Calculated properties

Within PBE0-D3(BJ), the gas-phase reaction ZnF2 + H2S → ZnF(SH) + HF (remark: not checked against measurements) is found to have a reaction enthalpy at 298 K of -40.2 kJ/mol and a reaction entropy at 298 K and 1 bar of 9 J/(mol K).